Q: What does r²SCAN give for Ruddlesden–Popper Sr<sub>3</sub>Ti<sub>2</sub>O<sub>7</sub>?
A: The energy of cohesion is 6.27 eV/atom.

Task: estimate the r²SCAN result for LaNi<sub>12</sub>B<sub>6</sub> (space group Cmc2<sub>1</sub>).
Answer: energy of cohesion 5.49 eV/atom

Q: What does r2SCAN+rVV10 give for Rb<sub>2</sub>Cu<sub>2</sub>TiS<sub>4</sub> (space group P4<sub>2</sub>/mcm)?
A: The energy of cohesion is 4.26 eV/atom.

In experiments on CsI (Pm-3m), the cohesive energy is 534 kJ/mol (heats of formation).
Task: estimate the r2SCAN+rVV10 result for CsCl-type CsI (space group Pm-3m).
Answer: energy of cohesion 2.92 eV/atom

Measurements on ZnO (P63mc) find a cohesive energy of 174 kcal/mol (four-coordinate structure).
Q: What does r²SCAN give for wurtzite ZnO (space group P6<sub>3</sub>mc)?
A: The energy of cohesion is 3.77 eV/atom.

As measured, PbSe (Fm-3m) has a cohesive energy of 2.71 eV per atom (heats of formation).
Q: What does r2SCAN+rVV10 give for rocksalt PbSe?
A: The energy of cohesion is 3.57 eV/atom.

Task: estimate the r²SCAN result for wurtz-stannite Cu<sub>2</sub>ZnSiS<sub>4</sub>.
Answer: energy of cohesion 3.90 eV/atom

Task: estimate the r²SCAN result for Mn<sub>3</sub>Ta<sub>2</sub>O<sub>8</sub> (space group I4<sub>1</sub>/a).
Answer: energy of cohesion 6.28 eV/atom

Q: What does r²SCAN give for CrB-type NiB?
A: The energy of cohesion is 5.64 eV/atom.

Q: What does r²SCAN give for Hg<sub>2</sub>SO<sub>4</sub> (space group P2/c)?
A: The energy of cohesion is 3.23 eV/atom.

Task: estimate the r2SCAN+rVV10 result for C14 GdRu<sub>2</sub>.
Answer: energy of cohesion 6.14 eV/atom

Task: estimate the r²SCAN result for LaRh (space group Cmcm).
Answer: energy of cohesion 5.45 eV/atom

Q: What does r²SCAN give for chalcopyrite ZnSnP<sub>2</sub>?
A: The energy of cohesion is 3.14 eV/atom.

Q: What does r²SCAN give for BaV<sub>6</sub>O<sub>11</sub> (space group P6<sub>3</sub>/mmc)?
A: The energy of cohesion is 6.19 eV/atom.

Q: What does r²SCAN give for Sr<sub>2</sub>SnS<sub>3</sub>F<sub>2</sub> (space group Pnma)?
A: The energy of cohesion is 4.61 eV/atom.

Task: estimate the r²SCAN result for AgVO2(IO3)2 (space group Pccn).
Answer: energy of cohesion 3.65 eV/atom